{"formula": "Al₆InP₇", "sg": "R3m", "xc": "PBEsol", "CBM effective mass [mₑ]": 0.33}
{"formula": "AlGaO₆Y₂", "sg": "P2₁/c", "xc": "LDA", "CBM effective mass [mₑ]": 0.50}
{"formula": "At₃BrN₄Zr₄", "sg": "Fmm2", "xc": "r²SCAN+D3(BJ)", "CBM effective mass [mₑ]": 0.44}
{"formula": "Zn4TaNbN6", "sg": "Cm", "xc": "r²SCAN+D3(BJ)-ATM", "CBM effective mass [mₑ]": 0.74}
{"formula": "SrGa2O4", "sg": "Pnma", "xc": "r²SCAN+D3(BJ)-ATM", "CBM effective mass [mₑ]": 0.30}
{"formula": "At₂CsKSe₆", "sg": "R3", "xc": "AK13", "CBM effective mass [mₑ]": 0.81}
{"formula": "F₄H₂Hg", "sg": "C2/m", "xc": "optB88-vdW", "CBM effective mass [mₑ]": 0.50}
{"formula": "Li₂N₉Na", "sg": "C2/m", "xc": "r²SCAN+D3(BJ)", "CBM effective mass [mₑ]": 1.34}
{"formula": "AuBiCsRb", "sg": "Ama2", "xc": "r2SCAN", "CBM effective mass [mₑ]": 0.23}
{"formula": "BaHfLa₂O₆", "sg": "R3", "xc": "PBEsol", "CBM effective mass [mₑ]": 0.55}
{"formula": "CaN₂O₄Ta₂Zn", "sg": "I-42m", "xc": "r2SCAN", "CBM effective mass [mₑ]": 0.49}
{"formula": "BaAl2SnO6", "sg": "P-3m1", "xc": "rVV10", "CBM effective mass [mₑ]": 0.39}